DFT results

With PBE, we obtain for the Pt3Ru overlayer on Ir-covered Ru(0001) (strain +2%) a lowest energy of exchange with the subsurface layer of -0.22 eV, an OH adsorption energy relative to the scaling line of -0.17 eV, an overpotential for the oxygen reduction reaction of 1.39 V and a hydrogen evolution reaction (HER) overpotential of 0.25 V.